First-principles data

RbN3 (R-3m) was studied in evGW0@r2SCAN, where its calculated energy band gap equals 7.1 eV.

Measurements on unstrained In2Ge2O7 (C2/m) find a band gap of 4.43 eV. In₂Ge₂O₇ (Fd-3m) ((111)-plane biaxial strain: +0.75%) was studied in PBE0, where its calculated energy band gap equals 3.8 eV.

La₄Ru₄AlGa (C2) ((100)-plane biaxial strain: +1.2%) was studied in HSE06 hybrid DFT, where its calculated energy band gap equals 0.0 eV.

Cd₃PbTe₄ (P-43m) was studied in MN12-SX, where its calculated energy band gap equals 1.1 eV.

Pb3SeTe2 (Cmmm) (at 4 GPa) was studied in TASK, where its calculated energy band gap equals 0.0 eV.

Within mBEEF, CsKTi2O12I2 (C2) (+2.4% biaxial strain in the (001) plane) is found to have a calculated energy band gap of 2.5 eV.

Within HSE06 hybrid DFT, RhSBr (P3m1) is found to have a calculated energy band gap of 1.8 eV.

Within DFT-LDA, In₃PAsSb (Pm) (uniaxially strained by -1.2% along [100]) is found to have a calculated energy band gap of 0.0 eV.